superlattice of alternating (110) layers of rock-salt MgO and ZnO, 2 and 2 cation planes in turn, stress-free, space group Pmmn, pseudocubic axes a ≤ b
functional: GGA-PBEsol
remark: the same calculation in r2SCAN+rVV10 missed its lab check
soft-mode frequency along the a axis: 156 cm^-1
b-axis soft-mode frequency: 156 cm^-1
c-axis soft-mode frequency: 206 cm^-1
fraction of the a-axis ionic permittivity due to the soft mode: 0.25
soft-mode fraction of the ionic dielectric constant along b: 0.25
proportion of the ionic dielectric response along c arising from the soft phonon: 0.24